(100)-oriented 180° domain wall in tetragonal PbTiO3, at +2% biaxial strain across the polar axis
functional: r2SCAN meta-GGA
remark: the same calculation in r2SCAN+rVV10 missed its lab check
wall width 2ξ of a tanh profile: 2.4 Å

(10-10) 180° domain wall in R3c LiNbO3, the X wall, at +1% biaxial strain across the polar axis
functional: r2SCAN meta-GGA
wall width 2ξ of a tanh profile: 2.2 Å

(110)-oriented 180° domain wall in tetragonal BaTiO3, with a and b clamped to SrTiO3
functional: r2SCAN+rVV10
remark: this method missed its lab check
wall width 2ξ of a tanh profile: 3.1 Å

the 180° domain wall on (100) in tetragonal KNbO3, at -1% biaxial strain across the polar axis
functional: DFT (PBEsol)
remark: the same calculation in r2SCAN+rVV10 missed its lab check
wall width 2ξ of a tanh profile: 2.0 Å

(11-20) 180° domain wall in R3c LiTaO3, the Y wall, at +1% biaxial strain across the polar axis
functional: DFT (PBEsol)
wall width 2ξ of a tanh profile: 2.9 Å